DFT-r2SCAN predicts that tetragonal Ba$_3$Sc$_2$O$_5$S (P4/mmm, no. 123) has an E(VB) − E(VB−1) of 0.00 eV.
r2SCAN+rVV10 predicts that monoclinic Fr$_2$GeS$_3$ (C2/m, no. 12) has an E(VB) − E(VB−1) of 0.00 eV.